fluorinated monoclinic HfO2(001), with 7.6 bridging F per nm², recoil ejection of HfF from the surface, kick along the outward normal to the group HfF as a whole with ligands that it shared with its neighbours, which has 4 Hf-O, 1 Hf-F and 1 F-Hf bonds to the surface and whose Hf lies 1.13 Å below the highest atom, 1.06 nm² cell at 0 K, one trajectory after a recoil of 14.26 eV, the departing fragment being the kicked atoms with any ligands that hung on them, less any that have broken away by r²SCAN molecular dynamics (remark: may be off, as the trajectory didn't conserve energy well) -> height gained by the departing fragment at t = 15.18 fs 0.55 angstrom, height gained by the departing fragment at t = 31.57 fs 1.07 angstrom, height gained by the departing fragment at t = 49.51 fs 1.57 angstrom, height gained by the departing fragment at t = 69.26 fs 2.03 angstrom, height gained by the departing fragment at t = 98.45 fs 2.52 angstrom, height gained by the departing fragment at t = 137.65 fs 3.03 angstrom